DFT results

According to optB88-vdW//rev-vdW-DF2, the (001) surface of Rh2Si (space group Pnma) (outer planes as cut: Si/Rh/Rh/Si at depths of 0.0/0.7/1.5/2.1 Å, axes: 5.5 × 3.9 × 7.4 Å) (remark: not checked against measurements) has a work function of 5.0 eV.